DFT results

We ran r2SCAN meta-GGA on amorphous indium titanium oxide (In:Ti = 5:1 in atomic ratio) with interstitial hydrogen (charge -1, H bonded to an O whose In neighbours lie at 2.20, 2.31, 2.36 Å, next O at 1.98 Å from the H) (remark: a learned potential made the glass; this method's wavenumbers just missed their lab check) and found that its harmonic ν(O-H) is 3646 1/cm, its bond length d(O-H) is 0.970 angstrom and its net Bader charge of H is 0.58 e.